Simulation summary

We ran CCSD(T)//ωB97X-D3(BJ) on the gas-phase protolysis Si(CH3)3(N(CH3)2) + HCOOH → Si(CH3)2(N(CH3)2)(OCHO) + CH4 and found that its ΔH_rxn at 298 K is -121.9 kJ/mol.